DFT results

formula & symmetry & system & theory & remark & CBM depth below vacuum [eV] & experiment \\
\hline
(11$\bar{2}$0) InBP$_{2}$ surface & R3m & 5.4 Å thick film & r2SCAN meta-GGA & - & 4.1 & - \\
(11$\bar{2}$0) ScGaAlN$_{3}$ surface & P3m1 & 8.1 Å thick film & r2SCAN meta-GGA & - & 2.5 & - \\
(001) cubic CsO$_{4}$Cl surface & F$\bar{4}$3m & 12.1 Å thick film & DFT-LDA & - & 1.8 & - \\
monoclinic ZrO2 & P21/c & (001) surface, 10.6 Å film & DFT (PBE) & - & 3.2 & ZrO2 (phase not stated): electron affinity = 2.4 eV \\
(110) tetragonal lanthanum vanadate surface & I4$_{1}$/amd & 5.3 Å thick film & r2SCAN meta-GGA & - & 3.7 & - \\
Ga5AlN6 & P31m & (10-10) surface, 14.4 Å film & DFT (PBE) & - & 4.0 & - \\
hafnium germanate (HfGeO$_{4}$) & I$\bar{4}$m2 & (100) facet, 5.8 Å thick film & HSE06@PBE & - & 3.7 & - \\
(11$\bar{2}$0) wurtzite cadmium telluride surface & - & 6.9 Å thick film & DFT (PBEsol) & - & 3.6 & CdTe (zinc blende, F-43m): electron affinity = 4.28 eV (300 K) \\
(11$\bar{2}$0) In$_{2}$PAs surface & R3m & 6.4 Å thick film & r2SCAN meta-GGA & - & 4.4 & - \\
(11$\bar{2}$0) alpha-germanium telluride surface & - & 10.4 Å thick film & DFT (PBEsol) & - & 4.3 & GeTe (R3m): electron affinity = 4.2 eV (2e+20 carriers per cm³, from Al-Al2O3-GeTe junction, tunnelling) \\
Sc4AlInN6 & Cmmm & (010) surface, 13.4 Å film & DFT (PBE) & - & 3.4 & - \\
MoSTe & Cm & sheet, 2 layers & PBE+D3(BJ) & doubtful & 3.6 & - \\
(010) Ga$_{3}$PAsSb surface & Imm2 & 4.1 Å thick film & WC & - & 3.8 & - \\
lithium antimonide (Li$_{3}$Sb) & P6$_{3}$/mmc & (11$\bar{2}$0) facet, 11.4 Å thick film & PBE+D3 & - & 3.5 & Li3Sb (hexagonal, P63/mmc): electron affinity = 2.9 eV (n-type photocathode) \\
(010) Mg$_{2}$Zn$_{2}$STe$_{3}$ surface & Cm & 6.4 Å thick film & DFT (PBE) & - & 3.5 & - \\
CaCdI$_{4}$ & P2/m & atomically thin sheet, layer count 2 & r2SCAN+rVV10 & - & 4.0 & - \\
CdZnTe$_{2}$ & - & (11$\bar{2}$0) slab, ~9 Å thick ({110} of the parent cubic lattice), outermost Te replaced by Se & DFT (PBE) & - & 3.9 & - \\
(100) SiGeO$_{4}$ surface & P2$_{1}$ & 4.4 Å thick film & HSEsol & - & 3.8 & - \\
RhTaO4 & I41md & (110) surface, 7.1 Å film & BLYP & - & 6.0 & - \\
GaAlN2 & P4/mmm & (110) surface, 16.6 Å film & DFT (PBEsol) & - & 3.6 & - \\
germanium (Ge) & P4$_{3}$2$_{1}$2 & (001) facet, hydrogen-terminated film, 5.4 Å thick & DFT (PBEsol) & - & 3.4 & - \\
WMoS$_{4}$ & Cm & atomically thin sheet, layer count 2 & PBE+rVV10L & doubtful & 4.1 & - \\
(100) wurtzite-derived magnesium germanium nitride surface & - & 13.8 Å thick film & PBE+D3 & - & 3.4 & - \\
palladium diselenide (PdSe$_{2}$) & Pa$\bar{3}$ & (100) facet, 6.3 Å thick film & r2SCAN meta-GGA & - & 5.2 & PdSe2 (Pbca): electron affinity = 4.35 eV (nanostructure, 10.5 nm thick nanosheet) \\
rutile (titanium dioxide) & - & (100) facet, 9.2 Å thick film & RPBE & - & 5.1 & TiO2 (rutile, P42/mnm): electron affinity = 3.9 eV (approximate) \\
B6C3SeS2 & - & sheet & PBE+D3(BJ) & doubtful & 3.6 & - \\
SiH & P$\bar{3}$m1 & atomically thin sheet, 1-layer slab & rev-vdW-DF2 & - & 3.1 & - \\
Hf$_{3}$S$_{5}$Te & R3 & atomically thin sheet, layer count 2 & PBE+D3(BJ) & doubtful & 5.0 & - \\
(11$\bar{2}$0) Sn$_{3}$CGe$_{2}$ surface & P3m1 & 4.1 Å thick film & DFT (PBE) & - & 4.1 & - \\
(11$\bar{2}$0) InGa$_{2}$Al$_{2}$Sb$_{5}$ surface & R3m & 6.6 Å thick film & DFT (PBE) & - & 4.5 & - \\
(100) ZrGeTe surface & P4/nmm & 11.6 Å thick film & HSE06 hybrid DFT & - & 4.1 & - \\
(10$\bar{1}$0) wurtzite copper(I) chloride surface & - & 6.6 Å thick film & DFT (PBEsol) & doubtful: the cells may differ in a second way, such as a distortion that only some of them made, so their differences needn't come from the stated change & 3.7 & - \\